Compound & Symmetry & Functional & Remark & Heat of formation [eV/atom] \\
\hline
C₆H₁₄N₄O₄Se₂ & P1̄ & GGA-PBEsol & doubtful: it includes the strain energy of another functional's geometry & -0.41 \\
Cs₃FeSe₄ & I4/mmm & LAK & not the ground state; doubtful: it includes the strain energy of another functional's geometry & -0.80 \\
Li₂MgCoN₂ & R3m & GGA-PBEsol & not the ground state & -0.29 \\
Sc₂RuNi & P4/mmm & LDA & - & -0.60 \\
TiCrP & P6̄2m & LDA & doubtful: it includes the strain energy of another functional's geometry & -1.06 \\
Sc4SnBiTe2 & P2/m & r²SCAN-L & doubtful: it includes the strain energy of another functional's geometry & -0.98 \\
Pb₂TiTaO₆ & P4/mmm & r²SCAN & - & -2.46 \\
LaY₂O₄ & Cmcm & HSE & - & -3.38 \\